Computed values

When Hf2MnIn (space group P4/mmm) is calculated with r2SCAN, the lattice parameter a is 3.211 Å, the lattice parameter c is 7.155 Å, the mass density is 11.86 g cm⁻³, the mean nearest-neighbour (NN) spacing is 2.810 Å and the shortest interatomic distance is 2.722 Å. We ran PBEsol on Hf substituting for Ti in Ti2Pt3Ni3 (space group Pmmm) (1 in 8) and found that its substitution energy is -0.3 eV. We ran PBEsol on the (010) surface of ScPdAg (space group Cmcm) (13.7 Å film) and found that its D(E) averaged from about 0.2 eV below to about 0.2 eV above EF is 0.679 states/eV per atom. We ran r2SCAN on the (010) face of Ti-Pt compound TiPt2 (space group Immm) (11.3 Å film) and found that its D(E) averaged from about 0.2 eV below to about 0.2 eV above EF is 0.800 states/eV per atom. When the (10-10) surface of hexagonal Na3P (space group P63/mmc) (12.8 Å film) is calculated with r2SCAN, the electron work function is 3.0 eV. We ran HSE06 on the (10-10) surface of YZrP2 (space group R-3m) (7.7 Å film) and found that its electron work function is 3.8 eV. When Mg_{Fe} in Fe-Ir compound FeIr3 (space group Pm-3m) (1 in 8) is calculated with r2SCAN (remark: doubtful), the net magnetic moment of the simulation cell (spin only) is 25.08 μ_B. When neutral H_{i} in platinum indium fluoride PtInF6 (space group P-1) (32-atom cell) is calculated with PBEsol, the D(E) averaged from about 0.4 eV below to about 0.4 eV above EF is 0.216 states/eV per atom. We ran HSE06 on Ga substituting for Si (site 4 of 5) in MoSi5C6 (space group P3m1) (1 in 20) and found that its D(E) averaged from about 0.4 eV below to about 0.4 eV above EF is 0.124 states/eV per atom. When the (100) face of C3HfSi2 (space group Imm2) (9.6 Å film) is calculated with HSE06, the theoretical lowest direct band-gap energy E_dir is 1.809 eV. We ran r2SCAN on neutral V_{Mn} in spinel manganese dioxide (24-atom cell) (remark: not the ground state) and found that its net magnetic moment of the simulation cell (spin only) is 17 μ_B and its largest atomic spin magnetic moment is 2.672 μ_B. We ran optB88-vdW on neutral N_{i} in yttrium platinum phosphide Y2Pt8P (space group Cm) (33-atom cell, from the pure elements) (remark: doubtful: it includes the strain energy of another functional's geometry) and found that its formation energy is 1.3 eV.